Computed values

| Compound | System | Theory | Remark | Core-level O 1s binding energy (from the vacuum level of the adsorbate-free surface, calibrated to one measured line) [eV] | Core-level O 1s binding-energy shift (relative to the substrate's own line) [eV] | Initial-state part of the O 1s shift (relative to the substrate's own line) [eV] | Final-state (screening) part of the O 1s shift (relative to the substrate's own line) [eV] |
|---|---|---|---|---|---|---|---|
| amorphous SiO2 with 4.1 OH per nm² | surface O atom (bonded to Si, and to Si of the adsorbate; 0.4 Å below the adsorbate-free surface's top heavy atom) beside the adsorbed product of the step O-SiMe2(NMe2)* + H2O → O-SiMe2(OH)* + HNMe2 (earlier: SiMe2(NMe2)2 binds at O-H and loses NMe2 as HNMe2), coverage 0.69 per nm² | r2SCAN ΔSCF on r2SCAN+rVV10 geometries | its lab check passed, but had no case like this; one small patch, and a learned potential made the glass; the surface is metastable, as it has a lower form; the product may have lower forms | 537.80 | -0.40 | -0.47 | 0.07 |